Formula  Symmetry  Method  Remark  Excess enthalpy over a mechanical mixture of C2/m Sr2As2O2Te3 and C2/m Sr2As2O2Se3 [meV per atom]
Sr2As2O2Te2Se  C2/m, no. 12  r2SCAN+D3(BJ)  doubtful: it includes the strain energy of another functional's geometry  -8.124